| crystal | symmetry | method | result |
|---|---|---|---|
| tetragonal Hf2Ni2Cu2InAl | P-4m2 | r2SCAN meta-GGA | interband ε2 at 0.5 eV 14; interband ε2 at 0.75 eV 34; interband ε2 at 1 eV 41; interband ε2 at 1.25 eV 31; interband ε2 at 1.5 eV 24; interband ε2 at 2 eV 13 |
| Zr2CrNi9 | P4/mmm | r2SCAN meta-GGA | interband ε2 at 0.5 eV 29; interband ε2 at 0.75 eV 25; interband ε2 at 1 eV 31; interband ε2 at 1.25 eV 33; interband ε2 at 1.5 eV 44; interband ε2 at 2 eV 39 |
| Hf5TaRu6 | Immm | r2SCAN meta-GGA | interband ε2 at 3 eV 20; interband ε2 at 5 eV 14 |
| RhZn2Ge2 | C2/m | r2SCAN meta-GGA | interband ε2 at 3 eV 19; interband ε2 at 5 eV 9.4 |
| monoclinic Ca3Pd4Bi2 | C2/m | r2SCAN meta-GGA | interband ε2 at 3 eV 9.4; interband ε2 at 5 eV 6.3 |
| tetragonal SrCaSn2P2 | P4mm | r²SCAN+rVV10 | interband ε2 at 0.5 eV 2.3; interband ε2 at 0.75 eV 2.2; interband ε2 at 1 eV 3.7; interband ε2 at 1.25 eV 10; interband ε2 at 1.5 eV 6.9; interband ε2 at 2 eV 8.9 |
| hexagonal BaPt2In9 | P6/mmm | r2SCAN meta-GGA | interband ε2 at 3 eV 11; interband ε2 at 5 eV 4.7 |
| orthorhombic Ba8IrPdPt2 | Cmmm | r2SCAN meta-GGA | interband ε2 at 3 eV 6.8; interband ε2 at 5 eV 3.4 |
| monoclinic ZnNb2Se4 | C2/m | r2SCAN meta-GGA | interband ε2 at 0.5 eV 15; interband ε2 at 0.75 eV 8.8; interband ε2 at 1 eV 5.5; interband ε2 at 1.25 eV 6.7; interband ε2 at 1.5 eV 7.3; interband ε2 at 2 eV 5.5 |
| Cr2Ni9Al | P4/mmm | r2SCAN meta-GGA | interband ε2 at 0.5 eV 84; interband ε2 at 0.75 eV 59; interband ε2 at 1 eV 48; interband ε2 at 1.25 eV 46; interband ε2 at 1.5 eV 50; interband ε2 at 2 eV 33 |
| orthorhombic La3Si5 | Cmcm | r2SCAN meta-GGA | interband ε2 at 3 eV 16; interband ε2 at 5 eV 10 |
| tetragonal ScNi2Au | P4/mmm | r2SCAN meta-GGA | interband ε2 at 0.5 eV 0.68; interband ε2 at 0.75 eV 10; interband ε2 at 1 eV 23; interband ε2 at 1.25 eV 39; interband ε2 at 1.5 eV 57; interband ε2 at 2 eV 31 |